monoclinic ZrO2 (P21/c), interstitial O, charge 0, on the O site with 3 Zr at 2.05 to 2.16 Å by r²SCAN -> net Bader charge of one zirconium atom located 3.3 Å from the centre of the defect 2.66 e, net Bader charge of one oxygen atom located 3.6 Å from the centre of the defect -1.28 e, net Bader charge of one oxygen atom located 4.4 Å from the centre of the defect -1.35 e
ordered Hf0.5Zr0.5O2 (Pc, no. 7), F-C pair (FO–CO), polar orthorhombic phase, Hf and Zr in alternate (001) planes, charge -3, on the O site with 2 Hf at 2.12 to 2.24 Å and 2 Zr at 2.15 to 2.26 Å and the O site with 2 Hf at 2.04 to 2.13 Å and 1 Zr at 2.17 Å by r²SCAN -> net Bader charge of one zirconium atom located 4.0 Å from the centre of the defect 2.33 e, net Bader charge of one oxygen atom located 4.0 Å from the centre of the defect -1.35 e, net Bader charge of one oxygen atom located 4.1 Å from the centre of the defect -1.34 e, net Bader charge of one oxygen atom located 4.2 Å from the centre of the defect -1.32 e, net Bader charge of one oxygen atom located 4.3 Å from the centre of the defect -1.35 e, net Bader charge of one hafnium atom located 5.1 Å from the centre of the defect 2.41 e